First-principles data

Within transition-state theory on r2SCAN-D4//PBE0-D3(BJ), the gas-phase reaction SnH3(NCO) → SnH2 + HNCO (remark: not checked against measurements) is found to have a log10 of the high-pressure-limit rate constant in s⁻¹ at 200 °C of -8.1, a log10 of the high-pressure-limit rate constant in s⁻¹ at 300 °C of -4.3 and a log10 of the high-pressure-limit rate constant in s⁻¹ at 400 °C of -1.7.

the gas-phase reaction Ti(iPr)(OMe)3 → TiH(OMe)3 + propene was studied in transition-state theory on PBE0-D3(BJ) (remark: not checked against measurements), where its log10 of the high-pressure-limit rate constant in s⁻¹ at 200 °C equals -4.1, its log10 of the high-pressure-limit rate constant in s⁻¹ at 300 °C equals -1.1 and its log10 of the high-pressure-limit rate constant in s⁻¹ at 400 °C equals 1.0.

Within transition-state theory on CCSD(T)//PBE0-D3(BJ), the gas-phase reaction AsH2(OSiMe3) → AsH + SiMe3(OH) (remark: not checked against measurements; the products need a change of spin) is found to have a log10 of the high-pressure-limit rate constant in s⁻¹ at 200 °C of -10.6, a log10 of the high-pressure-limit rate constant in s⁻¹ at 300 °C of -6.4 and a log10 of the high-pressure-limit rate constant in s⁻¹ at 400 °C of -3.4.

the gas-phase reaction InMe2(nPr) → InHMe2 + propene was studied in transition-state theory on CCSD(T)//PBE0-D3(BJ) (remark: not checked against measurements), where its log10 of the high-pressure-limit rate constant in s⁻¹ at 200 °C equals -3.6, its log10 of the high-pressure-limit rate constant in s⁻¹ at 300 °C equals -0.7 and its log10 of the high-pressure-limit rate constant in s⁻¹ at 400 °C equals 1.4.